Computed values

1. ε-MoO₃, Y replacing Mo, 1 of 8 replaced: rVV10 total magnetization of the cell 3 μ_B, largest on-site spin moment 1.421 μ_B
2. WTiSiC3 (P3m1), (11-20) surface, 9.5 Å film: r²SCAN γ_surf 2.0 J/m2
3. HfTe4 (P4/mcc), (110) surface, 18.4 Å film: WC (remark: doubtful: it includes the strain energy of another functional's geometry) γ_surf 0.3 J/m2
4. tetragonal FePd₄ (I4/m, tetragonal), (110) face, t_film = 4.3 Å: optPBE-vdW total magnetic moment per atom 0.9 Bohr magnetons per atom
5. cubic RbNa₂Bi (Fm3̄m, cubic), (110) face, t_film = 11.3 Å: HISS calculated band gap 0.5 eV
6. trigonal RuRh₂Co₂ (P3m1, trigonal), Au replacing Co (next to 9 Co and 3 Rh), doped with 25% gold: HSE06 density of states N(E) averaged over approximately E_F ± 0.4 eV 0.543 states/eV per atom, spin polarization around the Fermi energy -14.65 %, total magnetization of the cell 11.33 μ_B, largest on-site spin moment 2.314 μ_B
7. trirutile-type MgBi₂O₆, (001) face, t_film = 14.7 Å: MVS ionization potential (IP) 7.0 eV
8. Sn2PN3 (P21): WC calculated band gap 0.0 eV
9. tetragonal La₂Hf₂O₅Se₂ (I4/mmm, tetragonal), (101) face, t_film = 12.0 Å: r²SCAN+rVV10 calculated minimum direct band gap 2.004 eV
10. trigonal Ni₃Cu₅In₄ (P3̄m1, trigonal), (101̄0) face, t_film = 3.7 Å: PBEsol workfunction 4.2 eV
11. orthorhombic Ca₂TiO₄ (Fddd, orthorhombic), neutral Ti on the Ca site, cell size N_atoms = 28: HSE06 calculated largest energy gap near the Fermi level 3.664 eV, calculated energy separation between the highest filled and lowest empty states 1.454 eV, total magnetization of the cell 2 μ_B, largest on-site spin moment 1.440 μ_B
12. orthorhombic Hf₄C₃O (Cmmm, orthorhombic), N replacing C (site 1 of 2), 1 of 12 replaced: r²SCAN (remark: doubtful) ΔE_sub -1.3 eV
13. K2OsBr6 (I4/m), V substituting for Os, 1 in 4: r²SCAN lattice parameter along the a axis 7.182 angstrom, unit cell dimension c 10.86 angstrom, average of the 6 shortest interatomic distances from the doping site 2.548 angstrom, relative change in volume per atom 0.732 %
14. cubic WMn₂ (Fd3̄m, cubic), neutral W on the Mn site, supercell of 24 atoms, under tungsten-rich conditions: LAK (remark: doubtful: it includes the strain energy of another functional's geometry) formation energy E_f 1.4 eV
15. BaGeAsP (I212121): r²SCAN bulk elastic modulus 47 GPa
16. Ti3RhPt2, (110) film, about 8 Å thick ({110} on the underlying tetragonal axes): HSE06 density of states N(E) averaged over approximately E_F ± 0.2 eV 0.796 states/eV per atom
17. tetragonal Sc₃PdNi₂ (P4/mmm, tetragonal), (110) face, t_film = 9.0 Å: SCAN+rVV10 (remark: doubtful: it includes the strain energy of another functional's geometry) γ_surf 1.5 J/m2
18. orthorhombic Ta₂O₅ (Cmmm, orthorhombic), As replacing Ta, 1 of 12 replaced: PBEsol ΔE_sub 6.7 eV
19. orthorhombic Zr₃IrN (Cmcm, orthorhombic), neutral N vacancy, 30-atom supercell, referenced to the pure elements: MS0 (remark: doubtful: it includes the strain energy of another functional's geometry) formation energy E_f 4.0 eV
20. monoclinic Cd₃Zn₃S₂Te₂Se₂ (Pm, monoclinic): PET-OMAD-S (machine-learned potential) Hill-averaged shear modulus G_H 19.53 GPa, VRH Young's modulus 52.25 GPa, maximum phonon frequency at Γ (simulation cell) 303.2 1/cm, alloy formation enthalpy from the Pm parent compounds Cd₃Zn₃S₂Se₄ and Cd₃Zn₃S₂Te₄ 0.309 meV atom⁻¹, VRH Poisson's ratio 0.338, longitudinal wave velocity of the polycrystalline aggregate 3.834 km s⁻¹
21. MgTaPt₂, (110)-oriented film, ca. 12 Å thick: PBEsol workfunction 4.5 eV
22. tetragonal Ta₅Pd (P4/mmm, tetragonal), (110) face, t_film = 7.0 Å: r²SCAN+SOC (remark: doubtful: it includes the strain energy of another functional's geometry) γ_surf 2.6 J/m2
23. trigonal RbScHgBr₆ (P312, trigonal), (112̄0) face, t_film = 14.1 Å: HSEsol E_vac − E_CBM 4.2 eV
24. monoclinic La₆As₂SeS₃ (C2/m, monoclinic), neutral S vacancy (site 1 of 2), cell size N_atoms = 36: r²SCAN average outward relaxation of the first-neighbor shell around the defect 0.058 angstrom, largest displacement magnitude among host-lattice atoms 0.072 angstrom
25. namansilite (NaMnSi₂O₆), (001) face, t_film = 10.4 Å: PBEsol total magnetic moment per atom 0.4 Bohr magnetons per atom
26. orthorhombic Sr₂Au₃CuGa₄ (C222, orthorhombic), Hg replacing Ga (site 1 of 3), 1 of 12 replaced: N12 (remark: doubtful: it includes the strain energy of another functional's geometry) ΔE_sub 0.5 eV
27. orthorhombic Ga₅P₃As₂ (Imm2, orthorhombic), (100) face, t_film = 7.8 Å: TASK calculated minimum direct band gap 1.956 eV [expt.: GaP0.6As0.4 (alloy, F-43m): smallest direct gap 2.16 eV (polycrystal, 1e+17 carriers per cm³, 300 K, electroreflectance)]
28. Zr2Ni2GaSb (I-42d): r²SCAN atomic volume 18 Å³/atom
29. CoCuAl2 (Fm-3m), (110) surface, 6.1 Å film: LDA (remark: doubtful: it includes the strain energy of another functional's geometry) γ_surf 1.7 J/m2
30. NiAs-type AlP (P63/mmc): r²SCAN+SOC density of states N(E) averaged over approximately E_F ± 0.4 eV 0.150 states/eV per atom
31. tetragonal KAcCl₄ (P4/mmm, tetragonal), neutral Cl vacancy, 24-atom supercell, referenced to the pure elements: PBEsol formation energy E_f 4.4 eV
32. tetragonal Mg₄ZrAg₅ (P4/mmm, tetragonal), (110) face, t_film = 8.9 Å: r²SCAN+SOC workfunction 4.0 eV